DFT results

Rb₄MgCl₆ [No. 167] was studied in HSE06, where its calculated Eg (direct) equals 6.26 eV and its calculated Eg^SOC equals 6.22 eV.